crystal & symmetry & theory & result \\
\hline
Al7NP6 & R3m & PBEsol & hole mass (harmonic mean over directions) 0.390 m_e \\
In8N3As4P & P3m1 & r²SCAN & density of states within about 0.4 eV of the Fermi level 0.102 states/eV per atom \\